First-principles data

We ran r²SCAN on Li2 Sc1 Te4 Y1 (Imma) and found that its hole effective mass (harmonic mean over directions) is 0.362 m0 and its ΔE vs. P2/m order is -0.206 meV per atom. We ran rVV10 on C12H6Te6 (C2/c) and found that its hole effective mass (harmonic mean over directions) is 0.831 m0.